[r2SCAN] B4Ir3Rh2Sr2 (space group Fmmm, orthorhombic): formation enthalpy = -0.7 eV atom⁻¹
[HSE06, intrinsic part, bands filled at 300 K] N3ReTh2 (space group Immm, orthorhombic): spin Hall conductivity σSH from the HSE06 hybrid functional = 22 ħ/e S/cm, unconventional spin Hall conductivity (HSE06, spin polarisation along the spin flow) = 83 ħ/e S/cm
[r2SCAN+rVV10] MoO7Te2 (space group Pmn2_1, orthorhombic): magnetization M = 0.0 μ_B/atom
[r2SCAN+rVV10] tetragonal spinel LiNbO4Zn: formation enthalpy = -2.5 eV atom⁻¹
[r2SCAN] F5KSn2 (space group P3, trigonal): static dielectric constant κ = 24
[r2SCAN+D4] rhombohedral YOF (space group R-3m): D_calc = 5.26 g/cm³, energy relative to the most stable decomposition products = -29 meV atom⁻¹ [experiment: density 5.23 g/cm³ (rhombohedral, powder, X-ray density, X-ray diffraction)]
[r2SCAN] AsCdTe3Tl (space group P3m1, trigonal): V/N = 33 Å³/atom
[r2SCAN's bands fitted to HSE06's (with spin-orbit coupling)] Li4CaAs2 (space group P63/mmc), temperature: 600, bands: hse06, doping: 20: bandgap of the input band structure (HSE06 with spin-orbit coupling, negative if the bands overlap) = 1.31 eV
[r2SCAN] TiTa2O7 (space group Cm): D_calc = 6.50 g/cm³, energy relative to the most stable decomposition products = 15 meV atom⁻¹, E_coh per atom = 7.19 eV atom⁻¹
[the Bethe-Salpeter equation (on r2SCAN's bands)] AgRh(CO3)2 (space group R-3c): total oscillator strength of the lowest bright exciton = 0.72 per nm³, singlet–triplet exchange splitting of the lowest exciton = 486.4 meV, oscillator strength of the first bright exciton along its strongest polarization direction = 1.1 per nm³, Bethe-Salpeter binding energy Eb of the first singlet exciton = 1.467 eV, energy of the first bright exciton relative to the lowest singlet exciton = 918 meV, offset above S1 of the lowest singlet exciton that is not optically dark = 918 meV
[vdW-DF3-opt2] IK (space group Pm-3m, cubic): magnetization M = 0.0 μ_B/atom
[r2SCAN] RuScTc (space group Imma, orthorhombic): formation enthalpy = -0.3 eV atom⁻¹
[DD-r2SCANH with spin-orbit coupling] AlNbO4 (space group I4_1md, tetragonal): excess of the smallest direct bandgap over the fundamental bandgap at the DD-r2SCANH level = 0.00 eV
[r2SCAN] I3NO2Rb4 (space group C2, monoclinic): V/N = 39 Å³/atom
[r2SCAN] perovskite F3MnTl: calculated band gap Eg = 2.6 eV
[r2SCAN] Ga5Nb2Ni7 (space group P-3m1, trigonal): formation enthalpy = -0.4 eV atom⁻¹